First-principles data

1. ordered Hf0.5Zr0.5O2 (Cmmm), point defect Pd_Zr, atoms exchanged with reservoirs of the pure elements: hybrid DFT (HSE06) (remark: a hybrid suits this metal reservoir poorly; not checked against measurements) formation energy for E_F in the middle of the band gap 9.86 eV, q minimizing the formation energy E_f(q) at E_F = E_g/2 above the VBM -2 e, formation energy at the VBM for charge state 0 10.47 eV, formation energy at the VBM for charge state -1 12.75 eV, formation energy at the VBM for charge state -2 15.21 eV, formation energy at the VBM for charge state -3 19.39 eV
2. cubic ordered AlSb0.125As0.875 (F-43m), point defect Ge_Al, ordered alloy, 16e site, 3 As + 1 Sb neighbours at a mean 2.49 Å, pure elements as reservoirs: rev-vdW-DF2 with HSE06 band edges (remark: not checked against measurements) formation energy for E_F in the middle of the band gap 1.05 eV, q minimizing the formation energy E_f(q) at E_F = E_g/2 above the VBM 1 e
3. galena (lead(II) sulfide) (Fm-3m), point defect N_i, atoms exchanged with reservoirs of the pure elements: hybrid DFT (HSE06) (remark: a lower state may be missing; not checked against measurements) formation energy for E_F in the middle of the band gap 2.93 eV, q minimizing the formation energy E_f(q) at E_F = E_g/2 above the VBM -1 e, formation energy at the VBM for charge state +1 3.19 eV, formation energy at the VBM for charge state 0 3.21 eV, formation energy at the VBM for charge state -1 3.33 eV
4. rock salt lead selenide, point defect Mg_Pb, atoms exchanged with reservoirs of the pure elements: hybrid DFT (HSE06) (remark: not checked against measurements) formation energy for E_F in the middle of the band gap -1.27 eV, q minimizing the formation energy E_f(q) at E_F = E_g/2 above the VBM 0.00 e, formation energy at the VBM for charge state 0 -1.27 eV
5. luzonite Ga0.75Al0.25As, point defect Sb_Al, ordered alloy, chemical potentials referenced to the elemental phases: r2SCAN with HSE06 band edges (remark: not checked against measurements) formation energy for E_F in the middle of the band gap 2.90 eV, q minimizing the formation energy E_f(q) at E_F = E_g/2 above the VBM 1 e
6. rhombohedral bismuth telluride, point defect Ag_Bi, atoms exchanged with reservoirs of the pure elements: rev-vdW-DF2 with HSE06 band edges (remark: not checked against measurements) formation energy for E_F in the middle of the band gap 1.02 eV, q minimizing the formation energy E_f(q) at E_F = E_g/2 above the VBM -2 e
7. zinc-blende ZnS (F-43m), Ga on Zn's site, with the pure elements as reservoirs: hybrid DFT (HSE06) (remark: not checked against measurements) formation energy for E_F in the middle of the band gap 0.44 eV, q minimizing the formation energy E_f(q) at E_F = E_g/2 above the VBM 1 e, formation energy at the VBM for charge state +1 -1.25 eV
8. wurtzite zinc oxide (P6_3mc), point defect Ce_Zn, atoms exchanged with reservoirs of the pure elements: rev-vdW-DF2 with HSE06 band edges (remark: not checked against measurements) formation energy for E_F in the middle of the band gap -4.48 eV
9. cubic ordered AlSb0.75As0.25 (P-43m), point defect N_i, ordered alloy, chemical potentials referenced to the elemental phases: r2SCAN+rVV10 with HSE06 band edges (remark: a lower state may be missing; not checked against measurements) formation energy for E_F in the middle of the band gap 1.15 eV, q minimizing the formation energy E_f(q) at E_F = E_g/2 above the VBM 0.00 e
10. cubic cadmium telluride, point defect Bi_Te, atoms exchanged with reservoirs of the pure elements: hybrid DFT (HSE06) (remark: not checked against measurements) formation energy for E_F in the middle of the band gap 2.11 eV, q minimizing the formation energy E_f(q) at E_F = E_g/2 above the VBM -1 e, formation energy at the VBM for charge state +1 2.16 eV, formation energy at the VBM for charge state 0 2.30 eV, formation energy at the VBM for charge state -1 2.90 eV
11. tetragonal ordered AlSb0.5As0.5 (P-4m2), point defect O_i, ordered alloy, chemical potentials referenced to the elemental phases: hybrid DFT (HSE06) (remark: a lower state may be missing; not checked against measurements) formation energy for E_F in the middle of the band gap -2.14 eV, q minimizing the formation energy E_f(q) at E_F = E_g/2 above the VBM -1 e, formation energy at the VBM for charge state +1 -1.99 eV, formation energy at the VBM for charge state -1 -1.47 eV, formation energy at the VBM for charge state -2 -0.67 eV
12. stibnite antimony sulfide (Pnma), point defect Y_Sb, 4c Wyckoff site, 5 S neighbors at an average of 2.70 Å, chemical potentials referenced to the elemental phases (Δμ_i = 0): hybrid DFT (HSE06) (remark: a lower state may be missing; a hybrid suits this metal reservoir poorly; not checked against measurements) formation energy for E_F in the middle of the band gap -4.97 eV, q minimizing the formation energy E_f(q) at E_F = E_g/2 above the VBM 0.00 e, formation energy at the VBM for charge state +2 -5.85 eV, formation energy at the VBM for charge state 0 -4.97 eV, formation energy at the VBM for charge state -2 -2.03 eV